DFT results

Q: What does SOGGA11 give for Cu2Ag6In in Immm?
A: The formation energy from the elements is 0.03 eV per atom.

Q: What does r²SCAN give for UPtSn in P-62m?
A: The formation energy from the elements is -0.75 eV per atom.

Task: estimate the HSE06 result for tetragonal K2NaLaF6 in I4/m, No. 87 (remark: doubtful: it includes the strain energy of another functional's geometry).
Answer: formation energy from the elements -3.40 eV per atom

Task: estimate the MACE-MPA-0 (machine-learned potential) result for NbZrW2C4 in Imma (Imma order with 46% unlike pairs).
Answer: formation energy from the elements -0.31 eV per atom

Q: What does PET-MAD-S 1.6 (machine-learned potential) give for cubic Cu9NTe3 in Pm-3m, No. 221?
A: The formation energy from the elements is 0.29 eV per atom.

Q: What does r²SCAN give for tetragonal ordered PdNiSi0.75Ge0.25 in I4mm, No. 107?
A: The formation energy from the elements is -0.60 eV per atom.

Task: estimate the HSE06 result for monoclinic ordered PbCd3Se3.5S0.5 in Cm, No. 8.
Answer: formation energy from the elements -0.59 eV per atom

Task: estimate the LDA result for triclinic Pb2CdSnTe4 in P-1, No. 2 (remark: doubtful: it includes the strain energy of another functional's geometry).
Answer: formation energy from the elements -0.29 eV per atom

Task: estimate the r²SCAN result for orthorhombic VNiGe in Pnma, No. 62.
Answer: formation energy from the elements -0.36 eV per atom

Task: estimate the GGA-PBEsol result for orthorhombic Fe3Pt2Pd in Imma, No. 74 (ferromagnetic order).
Answer: formation energy from the elements -0.15 eV per atom

Task: estimate the LDA result for orthorhombic MoCoSi in Pnma, No. 62 (remark: doubtful: it includes the strain energy of another functional's geometry).
Answer: formation energy from the elements -0.55 eV per atom

Q: What does r²SCAN give for trigonal NbHf2Se2Te4 in P3m1, No. 156 (remark: doubtful: it includes the strain energy of another functional's geometry)?
A: The formation energy from the elements is -0.80 eV per atom.

Task: estimate the r²SCAN+SOC result for Pb3ZnSe2Te2 in Pmm2.
Answer: formation energy from the elements -0.46 eV per atom

Q: What does GGA-PBEsol give for orthorhombic Cs2AuSb in Cmcm, No. 63?
A: The formation energy from the elements is -0.50 eV per atom.

Task: estimate the LDA result for trigonal ordered In1.5Al1.5N2As in P3m1, No. 156 (remark: doubtful: it includes the strain energy of another functional's geometry).
Answer: formation energy from the elements -0.40 eV per atom

Task: estimate the PET-OMat-S (machine-learned potential) result for Pd2Ni2GeTa in P4mm.
Answer: formation energy from the elements -0.21 eV per atom

Q: What does r²SCAN give for monoclinic Pb2H6Zn in P2_1/c, No. 14 (remark: doubtful: it includes the strain energy of another functional's geometry)?
A: The formation energy from the elements is 0.32 eV per atom.

Q: What does rev-vdW-DF2 give for InSiS3 in P-31m?
A: The formation energy from the elements is -0.69 eV per atom.

Task: estimate the BEEF-vdW result for rhombohedral MgZn6Se5Te2 in R3m, No. 160 (remark: doubtful: it includes the strain energy of another functional's geometry).
Answer: formation energy from the elements -0.67 eV per atom

Q: What does optB88-vdW give for monoclinic CrAg5 in C2/m, No. 12?
A: The formation energy from the elements is 0.18 eV per atom.

Q: What does HSE06 give for triclinic CuZn2P2O8 in P-1, No. 2?
A: The formation energy from the elements is -1.99 eV per atom.

Task: estimate the PET-OMat-S (machine-learned potential) result for rhombohedral CuSnNS in R-3m, No. 166.
Answer: formation energy from the elements 0.05 eV per atom

Q: What does MACE-MPA-0 (machine-learned potential) give for tetragonal NpCuNO in P4/nmm, No. 129?
A: The formation energy from the elements is -1.23 eV per atom.

Q: What does LAK give for tetragonal YSc2AlC in P4/mmm, No. 123 (remark: doubtful: it includes the strain energy of another functional's geometry)?
A: The formation energy from the elements is -0.60 eV per atom.